We ran r2SCAN on In₂N₅Sc₂Y (Imm2) (biaxially strained by +2% in the (001) plane) and found that its cell length a is 3.351 Å, its unit cell dimension b is 4.774 Å, its c lattice constant is 16.18 Å, its mass density is 6.139 g/cc, its average nearest-neighbour interatomic distance is 2.300 Å and its smallest first-neighbour distance of scandium is 2.277 Å. When Mo₃ReS₈ (P-6m2) (biaxially strained by +2.4% in the (0001) plane) is calculated with PBE+D3(BJ), the E(ε) − E(0) is 12.06 meV per atom and the mean in-plane stress σ∥ (positive = tensile) is 4.426 GPa. We ran LDA on Co₂PtSi₄Ti (Pm) (under 10 GPa) and found that its theoretical band gap is 0.00 eV. When tetragonal BaO₃Ti (P4mm) (biaxially strained by +2% in the (001) plane) is calculated with rigid-ion Morse (force field) (remark: doubtful), the E(ε) − E(0) is 6.226 meV per atom and the mean in-plane stress σ∥ (positive = tensile) is 3.798 GPa.